First-principles data

Task: estimate the r²SCAN result for AgVF6 in C2/m.
Answer: electron mass (at 7° from a) 6.7 m_e, electron mass (along b) 7.0 m_e and electron mass (at 7° from the normal to the ab plane) 34 m_e

Task: estimate the r²SCAN result for B2 Ca2 O5 in P1̄.
Answer: electron mass (at 27° from the normal to the bc plane) 0.44 m_e, electron mass (at 4° from [1−11]) 0.60 m_e and electron mass (at 15° from [011]) 0.67 m_e

Task: estimate the r²SCAN result for Cd1 O6 Re1 Sr2 in C2/m.
Answer: electron mass (at 17° from the normal to the ab plane) 2.3 m_e, electron mass (along b) 2.5 m_e and electron mass (at 17° from a) 4.5 m_e

Task: estimate the r²SCAN+rVV10 result for Cs1 Na2 S4 Sb1 in I4̄2m.
Answer: electron mass (in the ab plane) 1.3 m_e and electron mass (along c) 0.89 m_e